Simulation summary

compound  space group  case  method  remark  result
gas-phase dissociative ionization e⁻ + Ru(allyl)I → RuI + allyl⁺ + 2 e⁻  -  -  ωB97M-V//ωB97X-D3(BJ)  not checked against measurements; unsure, as CCSD(T) disagrees  thermodynamic threshold energy at 0 K 10.95 eV
surface reaction CH3N(CH2)CH2CH(CH3)O* → CH3CH(O)CH2N(CH2)CH2* + H* on the Ni-terminated δ-Ni2Si(100) surface (axes b < a < c)  -  -  rev-vdW-DF2  -  carbon-hydrogen distance in the activated complex (bond being broken) 1.70 Å; rigid-slab imaginary frequency at the first-order saddle point, given as a positive number 842 1/cm; Bader charge on the adsorbate in the transition state (net) -0.85 e; zero-point energy correction to the forward activation energy -0.17 eV
molybdenum (Mo)  Im-3m  [010] step on the (100) surface, vicinal (301), 4.7 Å terraces, step height 1 ML, no reconstruction, Mo site with CN = 11 for r_cut = 3.25 Å  GGA-PBEsol  -  displacement Δz from the ideal bulk site along the outward normal of the vicinal surface 0.00 Å; mean bond-length relaxation (d − d_bulk)/d_bulk -1.0 %; centroid of the occupied d-projected DOS with respect to E_F -2.50 eV
pristine TiN(100)  -  MoCl5 adsorbed on a full inhibitor layer of pivalic acid (bound by tBuCOOH → C5H9O2* + ½ H2; 3.9 per nm²), less one molecule per cell,, A = 1.78 nm² per cell  transition-state theory on rev-vdW-DF2//r²SCAN+rVV10  not checked against measurements; each molecule is taken to wait as the bound ion; the adsorbed precursor is ionized, so this holds only at about one per cell; with estimated vibrations  Arrhenius activation energy E_a,des for desorption of the intact molecule, T = 400 °C 1.15 eV; log10 of the rate coefficient for molecular desorption in s⁻¹ at 250 °C 5.7; log10 of the rate coefficient for molecular desorption in s⁻¹ at 400 °C 8.2; log10 of the rate coefficient for molecular desorption in s⁻¹ at 550 °C 9.8
iridium (Ir)  Fm-3m  unsupported 3.11-nm-thick nanosheet with (111) faces, made, 14 monolayers, 300 K, transport along [10-1], projected onto atomic spheres  r2SCAN meta-GGA  -  proportion of the total ballistic conductance G_bal in atomic plane 1, counting from the top 8.8 %; proportion of the total ballistic conductance G_bal in atomic plane 2, counting from the top 7.5 %; proportion of the total ballistic conductance G_bal in atomic plane 3, counting from the top 6.5 %; proportion of the total ballistic conductance G_bal in atomic plane 4, counting from the top 6.5 %; proportion of the total ballistic conductance G_bal in atomic plane 5, counting from the top 6.9 %; proportion of the total ballistic conductance G_bal in atomic plane 6, counting from the top 7.1 %
amorphous SiO2 of ordinary density, built by bond switching  -  one He atom, at one cell's bottleneck, in a ring of 7 Si and 7 O atoms, centred 2.42 Å from the nearest atom of the undisturbed glass, closest contact He to O 2.46 Å, at the transition state  r²SCAN+rVV10  the glass is a bond-switching model  rigid-host harmonic ω_max of the guest 330 1/cm; 2nd highest harmonic frequency of the guest (host atoms fixed) 250 1/cm
amorphous HfO2 with 6.7×10¹⁴ OH/cm²  -  reaction O-H* + HfCp2Me2 → O-Hf(C5H5)2Me* + CH4 (HfCp2Me2 = bis(cyclopentadienyl)dimethylhafnium) at a full inhibitor layer of acetic acid (bound by AcOH + OH* → C2H3O2* + H2O; 6.7 per nm²), less one molecule per cell,, A = 1.19 nm² per cell  r²SCAN+rVV10  a surface atom is drawn up, over an unknown barrier; an unconfirmed saddle; one patch of a glass that a learned potential made  q_Bader of the reacting O atom at the transition state -1.28 e; q_Bader of the reacting H atom at the transition state 0.46 e; q_Bader of the reacting Hf atom at the transition state 2.25 e; q_Bader of the reacting C atom at the transition state -0.40 e
a-InGaZnO4 obtained at a quenching rate of 270 K ps⁻¹  -  O atom (neighbours Ga at 1.85 Å (which has 4 O), Zn at 1.92 Å (4 O), In at 2.09 Å (4 O); 2.61 Å from the defect) at an O vacancy (charge +1; the missing O was bonded to 2 In and 2 Zn; nearest metals Zn at 1.9 Å, In at 2.2 Å, In at 2.3 Å, Zn at 2.5 Å and Zn at 3.2 Å)  LAK on r²SCAN geometries  a learned potential made the glass; this form is never the stable one in HSE06  local s spin magnetization inside the PAW sphere 0.009 electrons; l = 1 projected spin population in the atom's PAW augmentation sphere 0.043 electrons